| Formula | System | Functional | Shortest zinc-ruthenium distance [Å] | Shortest zinc-aluminum distance [Å] | Minimum Zn–Zn separation [Å] | Q_Bader of solute Zn [e] | GB expansion along the plane normal, referenced to the clean GB [Å] |
|---|---|---|---|---|---|---|---|
| RuAl (CsCl prototype) with Al replaced by Zn at the Σ5 [001](310) STGB | 3.55 at/nm² of solute | r2SCAN | 2.54 | 2.56 | 2.98 | 0.10 | -0.01 |